TaNi2B2 (I4/mmm) / r2SCAN meta-GGA / worst-axis ρ0λ: 14.6 ×10⁻¹⁶ Ω m²
Au6Pd5Zr (Cmmm) / r2SCAN meta-GGA / unscreened Drude plasma energy: 3.99 eV / minimum unscreened plasma energy over polarizations: 3.55 eV / lowest-energy plasmon: 21.99 eV / −ε′/ε″ (633 nm): 0.11 / solar absorptivity of the opaque material: 37 % / visible transmittance T_vis at a film thickness of 10 nm: 20 %
PtSr6Ba3 (R-3m) / r2SCAN meta-GGA / net spin moment with SOC: 1.38 μB per formula unit
NbTi3C2 (R-3m) / r2SCAN meta-GGA / unscreened Drude plasma energy: 3.81 eV / minimum unscreened plasma energy over polarizations: 3.69 eV / lowest-energy plasmon: 18.29 eV / solar absorptivity of the opaque material: 46 % / visible transmittance T_vis at a film thickness of 10 nm: 27 % / hyperbolic bandwidth: 0.00 eV
AuCo2Sc5 (I4/mcm) / r2SCAN meta-GGA / electronic DOS at the Fermi energy: 0.63 per eV per atom
Ag4Ru6O19 (I23) / r2SCAN meta-GGA / total magnetic moment per atom: 0.0 μ_B/atom
Ir5VTi4 (Pmmm) / r2SCAN meta-GGA / magnetisation μ0M: 0.030 T / spin polarization at the Fermi level: -13 %
Rh4FeCoS8 (F-43m) / r2SCAN meta-GGA / modulus of elasticity in shear: 48.2 GPa / Young's modulus of elasticity: 125 GPa / Poisson coefficient: 0.30 / density: 5.43 g/cm³ / bulk modulus B: 106 GPa / elastic anisotropy (universal index): 0.00
PaNp4S10 (I4/m) / r2SCAN meta-GGA / N(EF) including spin-orbit coupling: 0.36 per eV per atom
Cr3Na3SiSe8 (R-3m) / HSE06 hybrid DFT / calculated band-gap energy: 1.3 eV
InPd8Ba3 (R3m) / r2SCAN meta-GGA / principal EFG component Vzz at the In site: -1.40 ×10²¹ V/m² / indium electric field gradient (EFG) asymmetry parameter: 0.00 / magnitude of e²qQ/h at the In site: 26.2 MHz / highest ν_NQR(In): 4.36 MHz
RuSr2N3 (C2/c) / r2SCAN meta-GGA / occupation n_4d per Ru atom: 6.1 / occupied Ru 4d band center relative to the Fermi level: -4.73 eV / occupation n_2p per N atom: 4.3 / occupied N 2p band center relative to the Fermi level: -3.80 eV